First-principles data

Q: What does rev-vdW-DF2 give for CH$_{3}$CH(CH$_{3}$)OH(ad) → CH$_{3}$CH(CH$_{2}$)OH(ad) + H(ad) on EtCp/Ru(0001) (EtCp precoverage 1.9 × 10¹⁴ cm⁻²) (1.59 nm² cell)?
A: The C-H distance in the transition state (breaking bond) is 1.51 Å, the magnitude of the transition state's imaginary frequency (rigid slab) is 911 cm-1, the net Bader charge on the adsorbate in the transition state is -0.20 e and the zero-point correction to the forward barrier is -0.16 eV.